DFT results

Calculations on a substitutional strontium impurity at the antimony site (Sr_Sb) in tellurantimony (Sb2Te3) (best-case growth conditions for incorporation, μ_Sr = -4.04 eV and μ_Sb = -0.33 eV with the elemental standard states as zero) with r2SCAN+rVV10 with HSE06 band edges (remark: an unsure finite-size correction; not checked against measurements) yield a formation energy with Fermi level at valence band top (charge -1) of 0.63 eV and a formation energy with Fermi level in mid gap of 0.41 eV.